Q: What does HISS give for a Si dangling bond, Si_3 backbonds, near the SiO2/Si0.75Ge0.25(001) interface with Si0.75Ge0.25 pseudomorphic to Si (0.8 Å into the Si0.75Ge0.25 from interface 2, total charge -1, reaction: Si-H + H in a bond of the channel → bare Si + H2) (remark: one path at one site in one model; the bonds that change differ from those named; the reactants have a lower arrangement; the same calculation in HSE06 missed its lab check)?
A: The energy of the initial state relative to the neutral dangling bond alone, H2 in the gas and an electron at the conduction edge of Si0.75Ge0.25 is 0.07 eV.

Task: estimate the r²SCAN result for DB_Si (Ge2O back-bond configuration) near the Si0.75Ge0.25(001)/SiO2/HfO2 interface (Si0.75Ge0.25 at the in-plane lattice constant of Si) (0.4 Å into the Si0.75Ge0.25 from interface 4, the lower (001) face of Si0.75Ge0.25 against SiO2, total charge -1, reaction: Si-H + H in a bond of the channel → bare Si + H2) (remark: one path at one site in one model; the bonds that change differ from those named; an end point may not be fully relaxed; the same calculation in HSE06 missed its lab check).
Answer: energy of the initial state relative to the neutral dangling bond alone, H2 in the gas and an electron at the conduction edge of Si0.75Ge0.25 -0.90 eV and energy of the transition state relative to the neutral dangling bond alone, H2 in the gas and an electron at the conduction edge of Si0.75Ge0.25 0.53 eV